compound; space group; case; functional; specific surface energy [J/m^2]
monoclinic Nd8P4S3; C2/m; (001) facet; r²SCAN+rVV10; 0.88